First-principles data

monoclinic hafnium dioxide, Ru_i defect, total magnetization (μB): 1 for q = -1, 0 for q = -2 by HSE06 (remark: one charge is never the lowest (negative U); the host also self-traps holes; such values missed their lab check) -> PL band width W(0 K) for hole capture by the -2 state 0.49 eV
beta-gallia in C2/m, Ni_Ga defect, 6-coordinate Ga site, mean Ga–O bond length 2.00 Å, spin-only moments 0 μB (charge +1) and 1 μB (charge 0) by HSE06 (remark: such values missed their lab check) -> photoluminescence linewidth at 0 K for recombination of a conduction-band electron with the defect in charge state +1 0.53 eV
germanium (Ge), C_i defect, total magnetization (μB): 1 for q = +1, 0 for q = 0 by HISS (remark: the spin is unsure; such values missed their lab check) -> photoluminescence linewidth at 0 K for recombination of a conduction-band electron with the defect in charge state +1 0.12 eV, PL band width W(0 K) for hole capture by the 0 state 0.14 eV
4H-SiC in P63mc, interstitial C, net spin 1 μB at charge -1 and 0 μB at charge -2 by HSE06 (remark: such values missed their lab check) -> PL band width W(0 K) for hole capture by the -2 state 0.42 eV
elemental silicon (Si), Mn_i defect, total magnetization (μB): 5 for q = +2, 4 for q = +1 by HSE06 (remark: such values missed their lab check) -> PL band width W(0 K) for hole capture by the +1 state 0.12 eV
monoclinic zirconium oxide in P21/c, H_i defect, spin magnetic moments of 1 and 0 μB in charge states 0 and -1, respectively, metastable in charge state 0 by HSE06 (remark: one charge is never the lowest (negative U); such values missed their lab check) -> photoluminescence linewidth at 0 K for recombination of a conduction-band electron with the defect in charge state 0 0.63 eV
alpha-aluminium oxide in R-3c, Ir_Al defect, total magnetization (μB): 1 for q = +1, 0 for q = 0 by DD-r2SCAN (remark: such values missed their lab check) -> photoluminescence linewidth at 0 K for recombination of a conduction-band electron with the defect in charge state +1 0.73 eV, PL band width W(0 K) for hole capture by the 0 state 0.73 eV
α-quartz SiO2 in P3221, interstitial Pt, net spin 1 μB at charge -1 and 0 μB at charge -2, in a metastable form at charge -1 by HISS (remark: one charge is never the lowest (negative U); such values missed their lab check) -> photoluminescence linewidth at 0 K for recombination of a conduction-band electron with the defect in charge state -1 0.54 eV, PL band width W(0 K) for hole capture by the -2 state 0.52 eV